Hf2Te in C2/m, +3% (001) biaxial strain
functional: r²SCAN+SOC
N(E) within ~0.4 eV of EF: 0.669 states/eV per atom

Hf2RuAl3 in P63/mmc
functional: r²SCAN+SOC
N(E) within ~0.4 eV of EF: 0.671 states/eV per atom

Magnéli phase Ti9O17, +1% (010) biaxial strain
functional: GGA-PBEsol
N(E) within ~0.4 eV of EF: 0.509 states/eV per atom
E(ε) − E(0): 2.324 meV per atom
mean in-plane stress σ∥ (positive = tensile): 3.407 GPa

ZnAu6Sc in Cm
functional: AM05
N(E) within ~0.4 eV of EF: 0.467 states/eV per atom

AlNb3N2 in P6_3/mmc, -1% (0001) biaxial strain
functional: LDA
N(E) within ~0.4 eV of EF: 0.614 states/eV per atom

MoVS3Se in P3m1
functional: LDA
N(E) within ~0.4 eV of EF: 0.383 states/eV per atom
spin polarization near the Fermi level: -11.39 %
maximum site-projected spin moment: 0.583 μB

Pb3Si5C6Ge2 in P3m1, on the lattice of Sn3Si5C6Ge2
functional: r²SCAN+rVV10
N(E) within ~0.4 eV of EF: 0.184 states/eV per atom

ordered Ta0.25Nb0.75Fe2 in R3m, spin polarization neglected
functional: LDA
N(E) within ~0.4 eV of EF: 1.525 states/eV per atom

PtPd4Mn in C2/m
functional: HSE
N(E) within ~0.4 eV of EF: 0.596 states/eV per atom
spin polarization near the Fermi level: -30.11 %
maximum site-projected spin moment: 4.479 μB

Cu6Ni5Mn in Immm, under 6 GPa pressure
functional: GGA-PBEsol
N(E) within ~0.4 eV of EF: 0.984 states/eV per atom
spin polarization near the Fermi level: -13.15 %
maximum site-projected spin moment: 3.303 μB

CrTiSb in Pnma, at the lattice parameters of ZrCrSb
functional: GGA-PBEsol
N(E) within ~0.4 eV of EF: 0.916 states/eV per atom
maximum site-projected spin moment: 2.549 μB

Bi2MnBa3O9 in P-3m1
functional: TM
N(E) within ~0.4 eV of EF: 0.097 states/eV per atom
spin polarization near the Fermi level: 6.12 %
maximum site-projected spin moment: 2.880 μB

ZrW3S8 in P-6m2
functional: r²SCAN+D3(BJ)
N(E) within ~0.4 eV of EF: 0.137 states/eV per atom

Ge3Sc2Se3Te3 in R3m, +3.6% (0001) biaxial strain
functional: r²SCAN
N(E) within ~0.4 eV of EF: 0.272 states/eV per atom

Co6IrCu2Ru6 in Cm, -1.6% strain applied along the [001] axis
functional: r²SCAN
remark: not the ground state
N(E) within ~0.4 eV of EF: 1.005 states/eV per atom
spin polarization near the Fermi level: -10.48 %
maximum site-projected spin moment: 2.045 μB
E(ε) − E(0): 3.695 meV per atom
uniaxial stress (+ tensile, − compressive): -5.770 GPa

In2GaFe5 in P4/mmm, under 20 GPa pressure
functional: GAM
N(E) within ~0.4 eV of EF: 0.831 states/eV per atom
spin polarization near the Fermi level: -59.45 %
maximum site-projected spin moment: 2.872 μB

Ti3Co3RuAl in C2221
functional: EV93
N(E) within ~0.4 eV of EF: 0.570 states/eV per atom
spin polarization near the Fermi level: 56.02 %
maximum site-projected spin moment: 0.982 μB

Mn3WTe8 in R-3m
functional: BEEF-vdW
N(E) within ~0.4 eV of EF: 0.595 states/eV per atom
spin polarization near the Fermi level: 3.62 %
maximum site-projected spin moment: 3.173 μB

Zn2V3MnO8 in R-3m, -0.75% biaxial strain in the (0001) plane
functional: BEEF-vdW
N(E) within ~0.4 eV of EF: 0.529 states/eV per atom
spin polarization near the Fermi level: 84.14 %
maximum site-projected spin moment: 3.851 μB

MnNi2 in Pnma
functional: GGA-PBEsol
N(E) within ~0.4 eV of EF: 1.120 states/eV per atom
maximum site-projected spin moment: 2.854 μB

Al4NiCoRu2 in Immm
functional: GGA-PBEsol
N(E) within ~0.4 eV of EF: 0.413 states/eV per atom
total energy with respect to the P4/mmm configuration with 100% unlike-atom pairs: 1.929 meV per atom

ZnNiPt2 in I4/mmm, spin polarization neglected
functional: r²SCAN
remark: doubtful: the average over energy may be far from the value at the Fermi level itself, and can even change the other way
N(E) within ~0.4 eV of EF: 1.132 states/eV per atom

AuAg12Sb3 in Fmm2
functional: GGA-PBEsol
remark: doubtful: the average over energy may be far from the value at the Fermi level itself, and can even change the other way
N(E) within ~0.4 eV of EF: 0.253 states/eV per atom

Ni8As2P in C2/m
functional: MS-PBEl
N(E) within ~0.4 eV of EF: 0.559 states/eV per atom